hydroxylated (1̄11) surface of monoclinic HfO₂ with terminal and bridging OH coverages of 2.3 and 2.3 nm⁻², respectively, reaction O-H* + MoO2Cl2 → O-MoO2Cl* + HCl at a full inhibitor layer of (dimethylamino)trimethylsilane (bound by SiMe3(NMe2) + H* → SiC3H9* + C2H7N; 3.1 per nm²), cell footprint 1.31 nm²
functional: r2SCAN+rVV10
remark: not checked against measurements; from a constrained structure, not a true saddle; the products lie above the transition state
apparent activation energy relative to the separated reactants: 0.77 eV
transition-state energy difference between the inhibited and uninhibited surfaces (inhibited − uninhibited, each at its best site): 2.77 eV

bare TiN(100) slab, reaction Mo(CO)6 → Mo(CO)5* + CO* at a full inhibitor layer of thiophene (bound by thiophene → C4H3S* + ½ H2; 3.9 per nm²), cell footprint 1.78 nm²
functional: rev-vdW-DF2//r2SCAN+rVV10
remark: not checked against measurements; from a constrained structure, not a true saddle; its electronic state is in doubt; the inhibitors move aside, over an unknown barrier
activation energy Ea referenced to the adsorbed state: 2.74 eV